At the PBEsol level, Sn2Si3Ge3 (Pm) (+1% uniaxial strain along [001]) (remark: without LO-TO splitting) shows a highest phonon wavenumber at q = 0 (without LO–TO splitting) of 381 cm⁻¹.